Formula, Space group, System, measured, Method, Remark, Result
LiCa7Ge3H3, #62, "As_Ge center, site 4c at 0.39 0.25 0.42", -, r²SCAN with HSE06 band edges, -, transition level above valence band (+1/0) 1.23 eV; transition level below conduction band (+1/0) 0.01 eV
ZnWO3F2, #63, H_i center, -, r²SCAN with HSE06 band edges, -, transition level above valence band (+1/0) 4.08 eV; transition level below conduction band (+1/0) 0.96 eV; transition level above valence band (0/-1) 4.97 eV; transition level below conduction band (0/-1) 0.06 eV
BaLu2O4, Pnma, interstitial Lu, -, hybrid DFT (HSE06), -, transition level above valence band (+3/+2) 4.37 eV; transition level below conduction band (+3/+2) 0.35 eV
LaTa3O9, C2/m, interstitial La, -, r²SCAN with HSE06 band edges, "further charges may be stable; Its formation energy is below zero at every Fermi level, so either the crystal takes up this defect in bulk, or a competing phase that would limit it isn't listed", transition level above valence band (+3/+2) 3.78 eV; transition level below conduction band (+3/+2) 0.01 eV; transition level above valence band (+2/+1) 3.79 eV; transition level below conduction band (+2/+1) 0.00 eV; transition level above valence band (+1/0) 3.79 eV; transition level below conduction band (+1/0) 0.00 eV
BaZr2F10, C2/c, Gd on Ba's site, -, hybrid DFT (HSE06), further charges may be stable; 4f levels left out, transition level above valence band (+1/0) 7.53 eV; transition level below conduction band (+1/0) 0.77 eV
BaSi7N10, #7, "C_N center, site 2a at 0.46 0.46 0.15", -, r²SCAN with HSE06 band edges, further charges may be stable, transition level above valence band (0/-1) 2.07 eV; transition level below conduction band (0/-1) 3.21 eV
Zn3TeSe2, #9, F_Te center, -, DD-RSH-CAM, -, transition level above valence band (+1/-1) 2.02 eV; transition level below conduction band (+1/-1) 0.79 eV
CuPN2, I-42d, Ca on Cu's site, -, r²SCAN with HSE06 band edges, -, transition level above valence band (+1/0) 3.23 eV; transition level below conduction band (+1/0) 0.05 eV
Sc2(CN2)3, R-3c, Al on Sc's site, -, r²SCAN with HSE06 band edges, -, transition level above valence band (+1/0) 0.62 eV; transition level below conduction band (+1/0) 4.05 eV
Hg2(AsO4)F, #15, "V_Hg center, site 8f at 0.15 0.39 0.84", -, r²SCAN with HSE06 band edges, -, transition level above valence band (-1/-2) 1.13 eV; transition level below conduction band (-1/-2) 1.07 eV
Tl2SiS3, #2, V_Si center, -, r²SCAN+rVV10 with HSE06 band edges, -, transition level above valence band (+2/+1) 0.31 eV; transition level below conduction band (+2/+1) 2.33 eV; transition level above valence band (+1/0) 0.33 eV; transition level below conduction band (+1/0) 2.31 eV; transition level above valence band (0/-2) 1.33 eV; transition level below conduction band (0/-2) 1.31 eV
2H-MoS2, P63/mmc, C on S's site next to C on S's site, -, DFT (r2SCAN), -, transition level above valence band (0/-1) 0.23 eV; transition level above valence band (-1/-2) 0.67 eV
YZn3N3, P63/mmc, "Al on Zn's site, site 2c at 1/3 2/3 0.25", -, r²SCAN with HSE06 band edges, -, transition level above valence band (+1/0) 1.84 eV; transition level below conduction band (+1/0) 0.01 eV
Mg8B5N10I, Imma, "B on N's site, site 16j at 0.14 0.12 0.1", -, r²SCAN with HSE06 band edges, further charges may be stable, transition level above valence band (0/-1) 2.92 eV; transition level below conduction band (0/-1) 1.02 eV
TmOI, P4/nmm, Se on I's site, -, r²SCAN+rVV10 with HSE06 band edges, 4f levels left out, transition level above valence band (+1/0) 0.70 eV; transition level below conduction band (+1/0) 3.57 eV; transition level above valence band (0/-1) 0.95 eV; transition level below conduction band (0/-1) 3.32 eV
ordered In0.25Ga0.75N, #8, "Si_Ga center, site 2a at 0.5 0 0.5", -, r²SCAN with HSE06 band edges, -, transition level above valence band (+1/0) 2.16 eV; transition level below conduction band (+1/0) 0.02 eV
zinc-blende indium phosphide, -, V_P-Se_P pair, -, hybrid DFT (HSE06), at or just beyond a band edge in HSE06, transition level above valence band (+4/+2) -0.07 eV; transition level below conduction band (+4/+2) 1.42 eV
BaGeOF4, Pbcm, Ba vacancy, -, r²SCAN with HSE06 band edges, -, transition level above valence band (-1/-2) 2.35 eV; transition level below conduction band (-1/-2) 3.93 eV
La3ONS2, #12, S_O center, -, hybrid DFT (HSE06), -, transition level above valence band (+2/+1) 0.02 eV; transition level below conduction band (+2/+1) 2.91 eV; transition level above valence band (+1/0) 0.51 eV; transition level below conduction band (+1/0) 2.41 eV
Zn4(P2S6)3, C2/m, "N on S's site, site 4i at 0.4 0 0.12", -, r²SCAN+rVV10 with HSE06 band edges, -, transition level above valence band (+1/-1) 0.87 eV; transition level below conduction band (+1/-1) 1.89 eV
InGaZnO4 (IGZO), #10, "W_In-Hf_In pair, an ordered alloy", -, PBE0, -, transition level above valence band (+3/+2) 2.76 eV
Al4CO4 (aluminum tetraoxycarbide), #36, C_i center, -, r²SCAN with HSE06 band edges, -, transition level above valence band (-1/-2) 4.88 eV; transition level below conduction band (-1/-2) 0.30 eV
zinc-blende Si0.5Ge0.5, -, "V_Si-P_Si pair, an ordered alloy", -, DFT (r2SCAN), P_Si–v_Si(-2) can rearrange into a lower defect; P_Si–v_Si(-3) can rearrange into a lower defect; P_Si–v_Si can rearrange into a lower defect, transition level above valence band (-2/-3) 0.86 eV
α-Al2O3, R-3c, Ga on Al's site next to interstitial H, -, DFT (r2SCAN), some electrons of Ga_Al–H_i(-2) may be the host's own; Ga_Al–H_i(-3) has rearranged away from the named sites; some electrons of Ga_Al–H_i(-3) may be the host's own, transition level above valence band (-2/-3) 7.24 eV
YScO2(O2), Cm, Sc vacancy, -, r²SCAN with HSE06 band edges, further charges may be stable, transition level above valence band (-2/-3) 2.21 eV; transition level below conduction band (-2/-3) 3.24 eV
c-silicon, -, C_i center, "Si (Fd-3m): defect level above the valence band = 0.27 eV (for C, interstitial C, donor), defect level below the conduction band = 0.9 eV (for C, donor (+/0), interstitial), defect level above the valence band = 1 eV (for C, acceptor (0/-), interstitial), defect level below the conduction band = 0.1 eV (for C, acceptor, interstitial carbon (split-interstitial))", r²SCAN with HSE06 band edges, -, transition level above valence band (+1/0) 0.43 eV; transition level below conduction band (+1/0) 0.72 eV; transition level above valence band (0/-1) 1.04 eV; transition level below conduction band (0/-1) 0.10 eV
hexagonal lanthanum oxide, -, V_O-V_La pair, -, DFT (r2SCAN), -, transition level above valence band (-1/-2) 3.62 eV; transition level above valence band (-2/-3) 4.32 eV
ordered In0.5Al0.5Sb, #122, V_Sb center, -, r²SCAN+rVV10 with HSE06 band edges, further charges may be stable, transition level above valence band (+1/-1) 0.56 eV; transition level below conduction band (+1/-1) 0.77 eV; transition level above valence band (-1/-3) 1.04 eV; transition level below conduction band (-1/-3) 0.29 eV
Al4TiO8, C2/m, "Cl on O's site, site 4i at 0.44 0 0.08", -, r²SCAN with HSE06 band edges, further charges may be stable, transition level above valence band (+1/0) 3.01 eV; transition level below conduction band (+1/0) 1.17 eV
CuAu-type In0.5Ga0.5As, -, "V_In-Be_Ga pair, an ordered alloy", -, hybrid DFT (HSE06), Be_Ga–v_In(0) can rearrange into a lower defect; the host may rearrange around Be_Ga–v_In(0); Be_Ga–v_In can rearrange into a lower defect, transition level above valence band (0/-2) 0.59 eV; transition level below conduction band (0/-2) 0.03 eV
spurrite Ca5Si2O8(CO3), -, H_i center, -, r²SCAN with HSE06 band edges, further charges may be stable, transition level above valence band (+1/-1) 4.05 eV; transition level below conduction band (+1/-1) 2.34 eV
ordered Mg0.5Zn0.5Te, #122, Zn_Te center, -, DD-RSH-CAM, -, transition level above valence band (-1/-2) 2.87 eV; transition level below conduction band (-1/-2) 0.49 eV